Computed values

formula; case; method; remark; result
Si vacancy near the interface of nitrided SiO2 on Si(110); 2.7 Å into Si from interface 1, 4-fold Si-coordinated site; HSE; "one site in one model; its rebonding leaves an atom further out short of a bond"; "net spin magnetic moment in charge state +1 1 Bohr magnetons; smallest Si-Si interatomic distance across the vacant site (charge state +1) 2.36 Å; maximum Hirshfeld spin moment on a single atom (Si), charge state +1 0.46 Bohr magnetons"
an As vacancy near the interface of HfO2 on In-terminated InAs(001); 1.9 Å into the InAs from interface 1, the upper cation-terminated (001) face of InAs against HfO2, at a site bonded to 4 In; HSE; one site in one model; "net spin magnetic moment in charge state +2 1 Bohr magnetons; smallest In-In interatomic distance across the vacant site (charge state +2) 4.57 Å; maximum Hirshfeld spin moment on a single atom (In), charge state +2 0.46 Bohr magnetons"